DFT results

| Crystal | Symmetry | Theory | Remark | Energy of mixing from RuMo3Si8 and RuIr3Si8 in the Cmmm structure [meV/atom] |
|---|---|---|---|---|
| ruthenium molybdenum iridium silicide (RuMoIr2Si8) | P2/m | PW91 | doubtful: it includes the strain energy of another functional's geometry | 80.88 |